Task: estimate the the study of doping limits (r2SCAN+rVV10, against HSE06's band edges) result for SrLaInSeS<sub>3</sub> (Pnma).
Answer: E<sub>F</sub> − E<sub>V</sub> at the p-type doping limit 1.14 eV, E<sub>CBM</sub> − E<sub>pin</sub> for n-type doping 0.65 eV and doping limit (lesser of n-type and p-type) 0.65 eV

Task: estimate the the study of doping limits (r2SCAN+rVV10, against HSE06's band edges) result for InS (R3m).
Answer: E<sub>F</sub> − E<sub>V</sub> at the p-type doping limit 0.08 eV and E<sub>CBM</sub> − E<sub>pin</sub> for n-type doping -0.63 eV

Task: estimate the the study of doping limits (r2SCAN+rVV10, against HSE06's band edges) result for CuInTe<sub>2</sub> (copper indium ditelluride) (I-42d).
Answer: E<sub>F</sub> − E<sub>V</sub> at the p-type doping limit -0.32 eV and E<sub>CBM</sub> − E<sub>pin</sub> for n-type doping 0.39 eV

Q: What does the study of doping limits (r2SCAN, against HSE06's band edges) give for Na<sub>3</sub>CaMg<sub>5</sub>Al<sub>3</sub>P<sub>8</sub> (P1)?
A: The E<sub>F</sub> − E<sub>V</sub> at the p-type doping limit is 0.88 eV, the E<sub>CBM</sub> − E<sub>pin</sub> for n-type doping is 0.60 eV and the doping limit (lesser of n-type and p-type) is 0.60 eV.

Q: What does the study of doping limits (r2SCAN, against HSE06's band edges) give for SnGeO<sub>2</sub>F<sub>4</sub> (P-1)?
A: The E<sub>F</sub> − E<sub>V</sub> at the p-type doping limit is 2.26 eV and the E<sub>CBM</sub> − E<sub>pin</sub> for n-type doping is 0.24 eV.

Q: What does the study of doping limits (r2SCAN, against HSE06's band edges) give for the silver zinc scandium oxide AgZn<sub>2</sub>ScO<sub>4</sub> (P-3m1)?
A: The E<sub>F</sub> − E<sub>V</sub> at the p-type doping limit is 0.33 eV and the E<sub>CBM</sub> − E<sub>pin</sub> for n-type doping is 0.93 eV.

Q: What does the study of doping limits (r2SCAN, against HSE06's band edges) give for cubic K<sub>2</sub>Sn<sub>2</sub>O<sub>3</sub>?
A: The E<sub>F</sub> − E<sub>V</sub> at the p-type doping limit is -1.11 eV and the E<sub>CBM</sub> − E<sub>pin</sub> for n-type doping is 0.14 eV.

Task: estimate the the study of doping limits (r2SCAN+rVV10, against HSE06's band edges) result for Si3SbAs3 (C2/m).
Answer: E<sub>F</sub> − E<sub>V</sub> at the p-type doping limit -0.44 eV

Q: What does the study of doping limits (r2SCAN, against HSE06's band edges) give for the mercury gallium selenide Hg<sub>6</sub>Ga<sub>2</sub>Se<sub>9</sub> (P-4n2)?
A: The E<sub>F</sub> − E<sub>V</sub> at the p-type doping limit is 0.60 eV and the E<sub>CBM</sub> − E<sub>pin</sub> for n-type doping is -0.47 eV.

Q: What does the study of doping limits (r2SCAN, against HSE06's band edges) give for Bi<sub>6</sub>SeO<sub>12</sub> (R-3)?
A: The E<sub>F</sub> − E<sub>V</sub> at the p-type doping limit is 1.21 eV.

Q: What does the study of doping limits (r2SCAN+rVV10, against HSE06's band edges) give for the cadmium zinc tin nitride CdZn<sub>2</sub>Sn<sub>3</sub>N<sub>6</sub> (C222)?
A: The E<sub>F</sub> − E<sub>V</sub> at the p-type doping limit is 1.44 eV and the E<sub>CBM</sub> − E<sub>pin</sub> for n-type doping is -1.63 eV.

Task: estimate the the study of doping limits (r2SCAN, against HSE06's band edges) result for the calcium nickel oxide Ca<sub>4</sub>NiO<sub>6</sub> (R-3c).
Answer: E<sub>F</sub> − E<sub>V</sub> at the p-type doping limit 1.28 eV and E<sub>CBM</sub> − E<sub>pin</sub> for n-type doping 0.45 eV

Q: What does the study of doping limits (r2SCAN, against HSE06's band edges) give for Li<sub>2</sub>ZnSi<sub>2</sub>Te<sub>2</sub>Se<sub>4</sub> (Fdd2)?
A: The E<sub>F</sub> − E<sub>V</sub> at the p-type doping limit is 0.88 eV, the E<sub>CBM</sub> − E<sub>pin</sub> for n-type doping is 1.27 eV and the doping limit (lesser of n-type and p-type) is 0.88 eV.

Q: What does the study of doping limits (r2SCAN, against HSE06's band edges) give for majindeite (Mg<sub>2</sub>Mo<sub>3</sub>O<sub>8</sub>)?
A: The E<sub>F</sub> − E<sub>V</sub> at the p-type doping limit is 0.56 eV and the E<sub>CBM</sub> − E<sub>pin</sub> for n-type doping is -0.32 eV.

Q: What does the study of doping limits (r2SCAN+rVV10, against HSE06's band edges) give for ordered In<sub>0.5</sub>Ga<sub>0.5</sub>Se (P6<sub>3</sub>mc)?
A: The E<sub>F</sub> − E<sub>V</sub> at the p-type doping limit is -0.38 eV and the E<sub>CBM</sub> − E<sub>pin</sub> for n-type doping is -0.51 eV.

Q: What does the study of doping limits (r2SCAN, against HSE06's band edges) give for tetragonal lead(II) titanate (P4mm)?
A: The E<sub>F</sub> − E<sub>V</sub> at the p-type doping limit is 0.27 eV and the E<sub>CBM</sub> − E<sub>pin</sub> for n-type doping is 0.57 eV.